HSE06 hybrid DFT predicts that (Ca, Si)-codoped w-AlN with Ca on 4.17% and Si on 4.17% of cation sites (fully relaxed, single Al44Ca2Si2N48 SQS) (remark: the same calculation in r2SCAN+rVV10 missed its lab check) has a piezoelectric coupling coefficient k_t^2 of 7.0 %.
DFT (PBEsol) gives wurtzite Al0.75Sc0.25N with Ga on 16.7% of the cation sites ((0001) film at +2% biaxial strain, one quasi-random Al28Sc12Ga8N48 cell) (remark: the same calculation in r2SCAN+rVV10 missed its lab check) a piezoelectric coupling coefficient k_t^2 of 23.7 %.
DFT-LDA predicts that zirconium-doped wurtzite Al0.75Sc0.25N (12.5% of the cation sites) with 4.17% compensating cation vacancies (fully relaxed, single Al28Sc12Zr6N48 SQS) (remark: the same calculation in r2SCAN+rVV10 missed its lab check) has a piezoelectric coupling coefficient k_t^2 of 27.8 %.
r2SCAN+rVV10 gives wurtzite-structure ZnO with 25% of its cation sites occupied by Ca (fully relaxed, single Zn36Ca12O48 SQS) (remark: not checked against measurements) a piezoelectric coupling coefficient k_t^2 of 21.1 %.
r2SCAN meta-GGA gives (Li, Al)-codoped w-ZnO with Li on 4.17% and Al on 4.17% of cation sites (fully relaxed, single Zn44Li2Al2O48 SQS) (remark: not checked against measurements) a piezoelectric coupling coefficient k_t^2 of 7.9 %.
DFT (PBEsol) gives wurtzite-structure GaN with 16.7% of its cation sites occupied by La ((0001) film, 0% biaxial strain, one Ga40La8N48 SQS) (remark: not checked against measurements) a piezoelectric coupling coefficient k_t^2 of 2.5 %.
r2SCAN meta-GGA gives wurtzite-structure GaN with 50% of its cation sites occupied by Er (fully relaxed, single Ga24Er24N48 SQS) (remark: not checked against measurements) a piezoelectric coupling coefficient k_t^2 of 19.2 %.
r2SCAN meta-GGA predicts that (Mg, Hf)-codoped w-Al0.67Sc0.33N with Mg on 4.17% and Hf on 4.17% of cation sites (fully relaxed, single Al28Sc16Hf2Mg2N48 SQS) (remark: the same calculation in r2SCAN+rVV10 missed its lab check) has a piezoelectric coupling coefficient k_t^2 of 22.5 %.
r2SCAN+rVV10 gives (B, Lu)-codoped w-AlN with B on 4.17% and Lu on 4.17% of cation sites (fully relaxed, single Al44B2Lu2N48 SQS) (remark: this method missed its lab check) a piezoelectric coupling coefficient k_t^2 of 6.9 %.
DFT (PBEsol) predicts that wurtzite-phase Al0.67Sc0.33N in which phosphorus occupies 8.33% of the anion positions (fully relaxed, single Al32Sc16P4N44 SQS) (remark: the same calculation in r2SCAN+rVV10 missed its lab check) has a piezoelectric coupling coefficient k_t^2 of 11.9 %.
r2SCAN meta-GGA gives wurtzite ZnO with Be on 25% of the cation sites ((0001) film at +3% biaxial strain, one quasi-random Zn36Be12O48 cell) (remark: not checked against measurements) a piezoelectric coupling coefficient k_t^2 of 13.5 %.
HSE06 hybrid DFT predicts that wurtzite Al0.67Sc0.33N with Zn on 8.33% of the cation sites and O on 8.33% of the anion sites (fully relaxed, single Al28Sc16Zn4N44O4 SQS) (remark: the same calculation in r2SCAN+rVV10 missed its lab check) has a piezoelectric coupling coefficient k_t^2 of 25.6 %.